Calculated properties

crystal  space group  case  theory  heat of formation [eV per atom]  measured
scandium zirconium nitride Sc2Zr3N4  No. 164  -  r²SCAN  -1.9  -
Tl6PbI8  Fm-3m  -  r2SCANh  -0.8  -
nickel chromium oxide NiCr2O4  No. 74  -  r2SCAN+U  -2.0  NiCr2O4 (phase not stated): formation enthalpy = -1374.1 kJ/mol (298 K)
Hg4Te2SeS  I-42m  -  r2SCANh  -0.2  -
Sr-Pt compound Sr3Pt  No. 62  no spin  r²SCAN  -0.5  -
calcium lead selenide Ca3PbSe4  No. 166  -  r2SCAN+rVV10  -1.9  -
Zr3GeC  No. 63  -  r²SCAN  -0.9  -
CdZnGe2Sb4  No. 82  -  r2SCAN+rVV10  0.0  -
NiPd3  Pm-3m  -  r²SCAN  0.0  -
silver bismuth selenide Ag3BiSe4  No. 12  -  r2SCAN+rVV10  -0.2  -
zirconium zinc germanide ZrZn2Ge  No. 123  -  r²SCAN  -0.4  -
TlNbB2O6  Pna21  -  r²SCAN  -2.5  -